Simulation summary

* elementary step SiBrI2* + * → SiI2* + Br* on NbSi2(10-12) with Si termination: RPBE//rev-vdW-DF2 energy barrier for the surface reaction from the adsorbed initial state 0.29 eV
* the reaction Ni(CH2CHCH2)(Cp)* → Ni(CH2CCH2)(Cp)* + H* on Ni-terminated δ-Ni2Si(100) (axes b < a < c): RPBE//rev-vdW-DF2 (remark: the barrier may be too low, as DFT didn't follow the whole path; DFT didn't follow the whole path) energy barrier for the surface reaction from the adsorbed initial state 1.68 eV, saddle-point energy with respect to the gaseous reactant 0.39 eV
* elementary step CH2NH* + * → CH2* + NH* on Mo(110): optB88-vdW//rev-vdW-DF2 (remark: the same calculation in rev-vdW-DF2 missed its lab check) energy barrier for the surface reaction from the adsorbed initial state 0.71 eV, saddle-point energy with respect to the gaseous reactant -1.85 eV
* SiFI2(a) → SiI2(a) + F(a) on CoSi(100)-Co/Si: rev-vdW-DF2 (remark: this method missed its lab check) energy barrier for the surface reaction from the adsorbed initial state 1.62 eV
* CH3CH(CH2)OH(ads) → CH3C(CH2)OH(ads) + H(ads) on the Ir(111) surface: r²SCAN+rVV10//rev-vdW-DF2 (remark: the same calculation in rev-vdW-DF2 missed its lab check) energy barrier for the surface reaction from the adsorbed initial state 0.51 eV
* the reaction CHNH* → CH* + NH* on N/Ti-terminated TiN(100): rev-vdW-DF2 (remark: this method missed its lab check) energy barrier for the surface reaction from the adsorbed initial state 1.72 eV
* CH3C(CH2)OH(ads) → CH3C(CH)OH(ads) + H(ads) on the Ru(10-15) surface: RPBE//rev-vdW-DF2 energy barrier for the surface reaction from the adsorbed initial state 0.59 eV, saddle-point energy with respect to the gaseous reactant -0.28 eV
* reaction C2H6* → 2 CH3* on N-terminated ε-TaN(10-11): r²SCAN+rVV10//rev-vdW-DF2 (remark: the same calculation in rev-vdW-DF2 missed its lab check) energy barrier for the surface reaction from the adsorbed initial state 1.83 eV, saddle-point energy with respect to the gaseous reactant 1.14 eV
* the reaction SiI3OH* → SiI3* + OH* on Si-terminated tetragonal WSi2(112): optB88-vdW//rev-vdW-DF2 (remark: the same calculation in rev-vdW-DF2 missed its lab check; a lower path, on which other bonds change too, may exist; only an estimate, as no saddle converged; further bonds break past the saddle) energy barrier for the surface reaction from the adsorbed initial state 0.31 eV, saddle-point energy with respect to the gaseous reactant -0.59 eV
* SiI2(CH3)2(ads) → SiI(CH3)2(ads) + I(ads) on the Cu(111) surface: RPBE//rev-vdW-DF2 (remark: the reactant is unbound in this method, so this means little) energy barrier for the surface reaction from the adsorbed initial state 0.66 eV
* CH3C(ads) → CH3(ads) + C(ads) on mixed-terminated (Al/Ir) IrAl(110): optB88-vdW//rev-vdW-DF2 (remark: the same calculation in rev-vdW-DF2 missed its lab check) energy barrier for the surface reaction from the adsorbed initial state 1.97 eV
* CH3O(a) → HCHO(a) + H(a) on RhAl(110)-Al/Rh: RPBE//rev-vdW-DF2 energy barrier for the surface reaction from the adsorbed initial state 1.09 eV
* the reaction TiCpCl* → Ti(Cp)* + Cl* on Si-terminated C49-TiSi2(021) (axes a < c < b): rev-vdW-DF2 (remark: this method missed its lab check; the surface itself rearranges; the saddle has no imaginary mode on a rigid slab; the barrier may be far too high, as the path may not begin at the reactant's lowest pose) energy barrier for the surface reaction from the adsorbed initial state 0.60 eV
* SiHBr(ads) → SiH(ads) + Br(ads) on the W(110) surface: RPBE//rev-vdW-DF2 energy barrier for the surface reaction from the adsorbed initial state 0.56 eV
* RuCl* dissociation to Ru* and Cl* on the Al-terminated RuAl(100) surface: rev-vdW-DF2 (remark: this method missed its lab check) energy barrier for the surface reaction from the adsorbed initial state 0.56 eV
* dissociation of adsorbed CH2NH to adsorbed CHNH and H on Sc/Si-terminated ScSi(010) (unit cell with c < a < b): optB88-vdW//rev-vdW-DF2 (remark: the same calculation in rev-vdW-DF2 missed its lab check) energy barrier for the surface reaction from the adsorbed initial state 0.72 eV, saddle-point energy with respect to the gaseous reactant -1.08 eV